| Compound | Space group | System | Theory | Remark | Result |
|---|---|---|---|---|---|
| Rb₂MnBr₄ | No. 69 | -2% uniaxial strain along [001] | DFT-r2SCAN | - | hole mass (harmonic mean over directions) 1.667 m_e; largest spin moment on one atom 4.466 μB; energy relative to the unstrained cell 1.393 meV/atom; uniaxial stress, positive in tension -0.645 GPa |
| Cs₃RbK₂Sb₂ | No. 156 | - | DFT-PBEsol | doubtful: the gap is so narrow that the bands may be inverted | hole mass (harmonic mean over directions) 1.176 m_e |
| Au₇Cu₂ | No. 12 | - | DFT-HSE06 | - | computed band gap 0.00 eV |
| C₂₀F₁₄N₄ | No. 2 | at 3 GPa | rVV10 | doubtful | hole mass (harmonic mean over directions) 5.893 m_e |
| rocksaline MgWN₂ | - | +1% biaxial strain in the (0001) plane | MN12-SX | - | computed band gap 1.43 eV |
| Ba2Mo2PO5 | P4/mmm | - | DFT-PBEsol | - | bulk modulus 169 GPa |
| Cu₆InSn | No. 187 | - | DFT-r2SCAN | - | volume 14.0 Å³ per atom |
| SiC | No. 156 | +0.75% shear strain between [11-20] and [0001] | Tersoff (force field) | - | energy relative to the unstrained cell 0.290 meV/atom; shear stress 1.198 GPa |